First-principles data

| formula | case | functional | remark | trap energy ET − EV for the +1/-1 transition, with respect to the a-In2O3 valence band [eV] |
|---|---|---|---|---|
| H interstitial near the amorphous HfO2/amorphous In2O3 interface | within amorphous In2O3, 2.3 Å off interface 1, attached to 1 O in charge state q = +1, to 2 In in charge state q = -1 | HISS | one site in one model; one charge is only metastable; includes a wider rearrangement of the stack; its depth differs with its charge; the same calculation in HSE06 missed its lab check | 4.15 |